When Pt2Ni4Al3Ge3 (I4/mmm, no. 139) is calculated with r2SCAN, the energy of formation is -0.37 eV/atom.
We ran MACE-MPA-0 (machine-learned potential) on MoNiSi2 (Cm, no. 8) and found that its energy of formation is -0.32 eV/atom.
We ran SevenNet-l3i5 (machine-learned potential) on Li2Ca2SbBi (P-6m2, no. 187) and found that its energy of formation is -0.84 eV/atom.
We ran r2SCAN on Ge3S5Se (Cm, no. 8) (remark: doubtful: it includes the strain energy of another functional's geometry) and found that its energy of formation is -0.24 eV/atom.
We ran r²SCAN+D4 on RbBe2F5 (C2, no. 5) and found that its energy of formation is -3.45 eV/atom.
We ran WC on RbTe (Pbam, no. 55) (remark: doubtful: it includes the strain energy of another functional's geometry) and found that its energy of formation is -0.80 eV/atom.
When 3R-CuAlO2 is calculated with LDA (remark: doubtful: it includes the strain energy of another functional's geometry), the energy of formation is -2.36 eV/atom.
When MoWN2 (P-6m2, no. 187) is calculated with HSE06 (remark: doubtful: it includes the strain energy of another functional's geometry), the energy of formation is 0.17 eV/atom.
When IrAsTe (Pmn21) is calculated with LDA, the energy of formation is -0.38 eV/atom.
We ran optB88-vdW on TaMoSiC3 (P3m1, no. 156) and found that its energy of formation is 0.12 eV/atom.
We ran PBEsol on SrMg2AsP (P-3m1, no. 164) (SL with (m, n) = (2, 2)) and found that its energy of formation is -0.96 eV/atom.
We ran PBEsol on In6AlAsSb6 (Imm2, no. 44) and found that its energy of formation is -0.09 eV/atom.
When NaAuO2 (C2/m, no. 12) is calculated with optB86b-vdW, the energy of formation is -0.93 eV/atom.
When SnS2 (P21, no. 4) is calculated with PET-MAD-S 1.6 (machine-learned potential), the energy of formation is -0.35 eV/atom. In the lab, SnS2 (P-3m1) shows a formation enthalpy of -36.7 kcal/mol (298 K).
When Mo2O3 (R-3c) is calculated with MS2 (remark: doubtful: it includes the strain energy of another functional's geometry), the energy of formation is -1.81 eV/atom.
We ran MS1 on NaK3Br4 (Cmmm, no. 65) and found that its energy of formation is -1.86 eV/atom.
When Ba2IrNi (R3m) is calculated with r²SCAN+D3(BJ), the energy of formation is -0.15 eV/atom.
When W3Ta2C5 (P-6m2, no. 187) is calculated with PBEsol, the energy of formation is -0.26 eV/atom.
When PdAuAgGa (I-4m2, no. 119) is calculated with r2SCAN, the energy of formation is -0.22 eV/atom.
When LiYAuIn (F-43m, no. 216) is calculated with HSE06 (remark: doubtful: it includes the strain energy of another functional's geometry), the energy of formation is -0.73 eV/atom.
We ran HSE06 on CoAgSn4 (P4/mmm) (remark: doubtful: it includes the strain energy of another functional's geometry) and found that its energy of formation is 0.15 eV/atom.
When Ta2WIr (Fm-3m, no. 225) is calculated with AM05, the energy of formation is -0.29 eV/atom.
We ran LDA on Mo2C (P-3m1) (remark: doubtful: it includes the strain energy of another functional's geometry) and found that its energy of formation is -0.12 eV/atom. Measurements on Mo2C (phase not stated) find a formation enthalpy of -11 kcal/mol (298 K, combustion calorimetry).
When TaTiSi (P-62m, no. 189) is calculated with HSE06, the energy of formation is -0.72 eV/atom.
We ran SevenNet-l3i5+D3(BJ) (machine-learned potential) on AcCuSO6 (P312, no. 149) and found that its energy of formation is -1.49 eV/atom.
We ran SevenNet-0 (machine-learned potential) on LaCuO2 (P63/mmc, no. 194) and found that its energy of formation is -2.37 eV/atom.
We ran PET-OMAD-S (machine-learned potential) on InB4PSbAs3 (P1, no. 1) and found that its energy of formation is 0.13 eV/atom.
We ran rSCAN on TaAl (Cmmm, no. 65) (remark: doubtful: it includes the strain energy of another functional's geometry) and found that its energy of formation is -0.28 eV/atom. When TaAl (phase not stated) is measured, the formation enthalpy is -19.2 kcal/mol, or -0.416 eV/atom (298 K).
We ran r2SCAN on In2GaSbAs2 (I-4m2, no. 119) and found that its energy of formation is -0.30 eV/atom.
We ran LDA on Ru4GeSi (P4/mmm, no. 123) and found that its energy of formation is 0.10 eV/atom.
When InAl2P2Bi (Cm, no. 8) is calculated with PET-OMAD-S (machine-learned potential), the energy of formation is -0.21 eV/atom.
When RuIn3 (P42/mnm) is calculated with LDA (remark: doubtful: it includes the strain energy of another functional's geometry), the energy of formation is -0.15 eV/atom.